First-principles data

Within r2SCAN with half a core hole, an O atom (of a hydroxyl; neighbours Ga at 1.84 Å (which has 4 O), Zn at 2.00 Å (4 O); H at 0.982 Å; 0.98 Å from the defect) at interstitial H (charge +1; as a hydroxyl; nearest metals Ga at 2.3 Å, Zn at 2.6 Å, Zn at 2.8 Å, Ga at 3.3 Å and In at 3.5 Å) in low-density non-crystalline InGaZnO₄ (mass density 5.24 g/cm³) (convolved with a 1 eV broadening function, energies calibrated on the observed peak of ZnO) (remark: such values missed their lab check; a learned potential made the glass) is found to have an E_onset (O K-edge, σ = 0.25 Mb) of 534.41 eV, a centre of gravity of the oxygen K-edge X-ray absorption spectrum over 528–548 eV of 540.22 eV and an O K-edge XAS peak position (only peak) of 540.1 eV.